Calculated properties

[hybrid DFT (HSE06)] gadolinium titanate pyrochlore, Ca-on-Gd substitution, sublattice concentration 1/8 (remark: doubtful: the run may have ended in a false, metastable or unconverged electronic or spin state): calculated largest spacing between adjacent energy levels near the Fermi level = 4.127 eV, calculated occupied-unoccupied gap = 0.000 eV [expt.: undoped Gd2Ti2O7 (cubic pyrochlore, Fd-3m): band gap = 3.5 eV]
[HSE12] CuY3O6 in #2, Lu-on-Y substitution (6-fold site), sublattice concentration 1/9 (remark: doubtful): calculated largest spacing between adjacent energy levels near the Fermi level = 2.817 eV
[vdW-DF-C09] ScAgTl2F6 in I4/m, Hg substituting for Tl, 1 in 6: calculated largest spacing between adjacent energy levels near the Fermi level = 1.635 eV, calculated occupied-unoccupied gap = 0.000 eV
[AM05] SrLa2O4 in Cmcm: calculated largest spacing between adjacent energy levels near the Fermi level = 2.591 eV, calculated occupied-unoccupied gap = 2.591 eV
[evGW0@r2SCAN] YLa5O9 in #157: calculated largest spacing between adjacent energy levels near the Fermi level = 5.731 eV, calculated occupied-unoccupied gap = 5.731 eV
[hybrid DFT (HSE06)] SnGe8Si3 in #5: calculated largest spacing between adjacent energy levels near the Fermi level = 0.838 eV, calculated occupied-unoccupied gap = 0.838 eV
[hybrid DFT (HSE06)] RbAg2PS2Se2 in C2, Pb substituting for Ag, 1 in 8: calculated largest spacing between adjacent energy levels near the Fermi level = 1.110 eV, calculated occupied-unoccupied gap = 0.809 eV, net spin magnetization integrated over the cell = 1 Bohr magnetons, highest spin magnetic moment among all atomic sites = 0.270 Bohr magnetons
[HISS] copper(II) molybdate-III (remark: not the ground state): calculated largest spacing between adjacent energy levels near the Fermi level = 3.389 eV, calculated occupied-unoccupied gap = 3.389 eV, highest spin magnetic moment among all atomic sites = 0.802 Bohr magnetons
[DFT (r2SCAN)] MgAg2GeS4 in I-4, Se substituting for S, 1 in 16: calculated largest spacing between adjacent energy levels near the Fermi level = 1.687 eV, calculated occupied-unoccupied gap = 1.687 eV
[DFT (LDA)] CaC2N2S2 in #2, Pb-on-Ca substitution, sublattice concentration 1/6: calculated largest spacing between adjacent energy levels near the Fermi level = 2.875 eV, calculated occupied-unoccupied gap = 2.875 eV
[hybrid DFT (HSE06)] KDP-type H6AsNO4, W-on-As substitution, sublattice concentration 1/4: calculated largest spacing between adjacent energy levels near the Fermi level = 3.704 eV, calculated occupied-unoccupied gap = 1.431 eV, net spin magnetization integrated over the cell = 1 Bohr magnetons
[mBEEF] Cu4La4O4SSe3 in #99, neutral S self-interstitial, 32 atoms/cell: calculated largest spacing between adjacent energy levels near the Fermi level = 1.457 eV, calculated occupied-unoccupied gap = 1.457 eV